Simulation summary

crystal; symmetry; functional; remark; result
Na2PtSe2; Cmc21; DFT-r2SCAN; -; min. optical phonon freq. at Γ (imag. as negative) 21.66 1/cm
TaGe; I41/amd; DFT-PBEsol; -; "DOS within ~0.2 eV of EF 0.783 states/eV per atom; average Fermi velocity 4.442 10⁵ m/s; direction-averaged Drude plasma frequency 5.955 eV; ωp (basal plane) 6.057 eV; c-axis unscreened plasma energy 5.747 eV; bulk resistivity × MFP, directional mean 8.269 10⁻¹⁶ Ω m²"
Ba₂Ag₅LaSe₅S; Cm, no. 8; SevenNet-0 (machine-learned potential); -; bulk modulus 41 GPa
MgBeSe2; I-42d; PET-MAD-S 1.6+D3(BJ) (machine-learned potential); -; bulk modulus 61 GPa
Na₃LiZr₂Se₆; C2/m, no. 12; DFT-HSE06; doubtful: it includes the strain energy of another functional's geometry; Na₂ZrSe₃–Li₂ZrSe₃ mixing energy (C2/m endmembers as reference) 8.149 meV per atom
Al2AgCu5; P4/mmm; DFT-HSE06; doubtful: it includes the strain energy of another functional's geometry; E_form -0.13 eV atom⁻¹
Pb₂TeBr₂; R-3m, no. 166; rVV10; -; mean atomic volume 35.6 Å^3/atom
ZnHgIn₂F₁₀; P-1, no. 2; DFT-HSE06; -; calculated minimum vertical band gap 4.263 eV